Calculations on WCl6 [R-3] (at 3 GPa) with HLE17 yield a calculated smallest valence-to-conduction band gap at the same k-point of 1.661 eV. Calculations on Li3VS3Te [R3m] with r2SCAN yield a bulk elastic modulus of 12 GPa. Calculations on LaSiNbO6 [P-31c] with PBEsol+DMFT yield a calculated energy band gap of 4.6 eV. With MGGAC, we obtain for Ba2CoNbO6 [Fm-3m] (lattice fixed to that of Sr2CoNbO6) a calculated smallest valence-to-conduction band gap at the same k-point of 2.285 eV. With rev-vdW-DF2, we obtain for Ti2NbSe3Te3 [P3m1] (lattice fixed to that of Hf2NbSe3Te3) a density of states within about 0.2 eV of the Fermi energy of 0.636 states/eV per atom. Calculations on MgIrSn2 [Cmcm] (uniaxial [001] strain of -1.5%) with PBEsol yield a V/N of 20 A^3/atom. Calculations on Ti2Co3NiSi4 [C222] with PBEsol yield a density of states within about 0.2 eV of the Fermi energy of 0.653 states/eV per atom, a GH of 89.49 GPa, an aggregate Young's modulus Y (VRH) of 232.4 GPa, a Poisson's ratio (Hill) of 0.298, an isotropic aggregate VP of 7.266 km/s and a transverse sound velocity vt of the polycrystalline aggregate of 3.895 km/s. With WC, we obtain for Sr2AgBi [P4/mmm] (P4/mmm chemical order, 67% hetero-pairs) a density of states within about 0.4 eV of the Fermi energy of 0.341 states/eV per atom. Calculations on In2AlBP4 [Amm2] with PBEsol+D3(BJ) (remark: doubtful: it includes the strain energy of another functional's geometry) yield an E_form of -0.1 eV atom⁻¹. Calculations on CS2 [Cmce] (-2.4% biaxial strain in the (001) plane) with LDA (remark: doubtful: it relaxed to a cell whose proportions differ from the given one's by over 8%) yield a median optical transition energy of 3.725 eV and a mean biaxial stress (tension positive) of -0.267 GPa. With LDA, we obtain for BaSr3SeTe3 [Amm2] ((010) plane strained biaxially by -2%) (remark: doubtful) an electron band mass of 0.31 mₑ. Calculations on TaPtSe4 [P-3m1] with r2SCAN+D3(BJ) yield an a of 3.605 Å, a c-axis length of 11.86 Å, a density of 8.607 g/cm³ and an average nearest-neighbor distance of 2.552 Å. With BLYP, we obtain for IrPtNi3Al5 [P4mm] ((001) plane strained biaxially by +2.4%) a density of states within about 0.2 eV of the Fermi energy of 0.350 states/eV per atom. Calculations on CoCu8 [I4/mmm] with PBEsol yield a density of states within about 0.2 eV of the Fermi energy of 0.713 states/eV per atom, a spin polarization near the Fermi level of -56.62 % and a maximum spin magnetic moment on a single atom of 1.077 μB. Calculations on Rh3CoCu6Al2 [Cm] with HSE03 yield a calculated energy band gap of 0.0 eV. Calculations on Lu4Sc2IrO12 [P1] with r2SCAN+rVV10 yield a net magnetic moment μ of 0.2 μB per atom.